amorphous InGaZnO4 of low density (5.53 g/cm³), O atom (of a hydroxyl; neighbours In at 2.10 Å (which has 5 O), In at 2.10 Å (6 O); H at 0.990 Å; 0.99 Å from the defect) at interstitial H (charge +1; as a hydroxyl; nearest metals Ga at 2.5 Å, In at 2.7 Å, In at 2.7 Å, In at 2.8 Å and Zn at 3.1 Å) | LAK ΔSCF on r2SCAN geometries (remark: a learned potential made the glass; without the cell's charged background, about 0.2 eV higher per unit of positive charge) | O 1s chemical shift in binding energy, referenced to the average of all O sites in the defect-free film 1.00 eV